DFT results

- lithium hafnium nitride (Li2HfN2) (P-3m1, trigonal): r²SCAN density 7.41 g/cm3, formation energy with respect to competing phases -111 meV/atom, E_coh 5.18 eV/atom
- Heusler InPd2Tb: r²SCAN density 10.47 g/cm3, formation energy with respect to competing phases 15 meV/atom, total density of states (TDOS) at EF 0.49 per eV per atom